First-principles data

crystal, theory, remark, result
hexagonal Ta2AlC(0001)/cubic Sc3InN(111) interface, r²SCAN+rVV10, -, ideal work of separation 4.58 J/m²; minimum distance across the interface d_min 2.24 Å; Φ(Ta2AlC) − Φ(Sc3InN) 0.521 eV
trigonal Sb2Te(0001)/orthorhombic NiGe(001) interface, r²SCAN+rVV10, -, ideal work of separation 1.03 J/m²; minimum distance across the interface d_min 2.51 Å; Φ(Sb2Te) − Φ(NiGe) -0.250 eV
cubic TiIr3(110)/rhombohedral GeSb2Te4(0001) interface, r²SCAN+rVV10, this method failed a lab check: work of separation, ideal work of separation 2.27 J/m²
trigonal Ag2F(01-11)/tetragonal CuGaTe2(110) interface, r²SCAN+rVV10, this method failed a lab check: work of separation, ideal work of separation 0.964 J/m²
"B35 CoSn(0001)/face-centered cubic Pt(111) interface, coincidence cell 2", r²SCAN+rVV10, -, ideal work of separation 3.84 J/m²; minimum distance across the interface d_min 2.49 Å; Φ(CoSn) − Φ(Pt) -1.19 eV
cubic pyrochlore Ca2Ta2O7(110)/orthorhombic GeS(001) interface, r²SCAN+rVV10, -, ideal work of separation 0.779 J/m²; minimum distance across the interface d_min 1.83 Å; dipole-induced potential shift at the interface -0.819 eV
orthorhombic FeP2(010)/palmierite-type Sr3V2O8(0001) interface, r²SCAN+rVV10, -, ideal work of separation 0.427 J/m²; minimum distance across the interface d_min 3.24 Å; dipole-induced potential shift at the interface 0.805 eV
"hexagonal NbN(10-10)/NaCl-type KH(100) interface, coincidence cell 2", r²SCAN+rVV10, this method failed a lab check: work of separation, ideal work of separation 0.368 J/m²
loellingite FeAs2(010)/orthorhombic MgTe2O5(110) interface, r²SCAN+rVV10, -, ideal work of separation 0.812 J/m²; minimum distance across the interface d_min 1.80 Å; dipole-induced potential shift at the interface -0.631 eV
orthorhombic GdScO3(100)/cubic PbSe(110) interface, r²SCAN+rVV10, -, ideal work of separation 0.786 J/m²; minimum distance across the interface d_min 2.38 Å; dipole-induced potential shift at the interface -0.177 eV
orthorhombic YSi(001)/tetragonal AlInP2(112) [zincblende (110)] interface, r²SCAN+rVV10, this method failed a lab check: work of separation, ideal work of separation 1.24 J/m²
"hexagonal VP(10-10)/cubic ZnTe(110) interface, coincidence cell 2", r²SCAN+rVV10, this method failed a lab check: work of separation, ideal work of separation 0.991 J/m²
NaCl-type NaI(100)/orthorhombic Ag2GeO3(001) interface, r²SCAN+rVV10, -, ideal work of separation 0.866 J/m²; minimum distance across the interface d_min 2.14 Å; dipole-induced potential shift at the interface -1.65 eV
Ga(010)/La2SiO5(100) stack, r²SCAN+rVV10, this method failed a lab check: a work of adhesion's change between two substrates, ideal work of separation 0.880 J/m²; adhesion work (no more than twice the surface energy of the metal) 0.878 J/m²; wetting angle θ 110 degrees
I4/mmm TiAl3(101) on P-3m1 Ag2F(01-11), r²SCAN+rVV10, -, ideal work of separation 2.86 J/m²; minimum distance across the interface d_min 1.75 Å; Φ(TiAl3) − Φ(Ag2F) -0.280 eV
hexagonal WSe2(0001)/triclinic Ca2V2O7(001) interface, r²SCAN+rVV10, -, ideal work of separation 0.354 J/m²; minimum distance across the interface d_min 2.89 Å; dipole-induced potential shift at the interface -0.0923 eV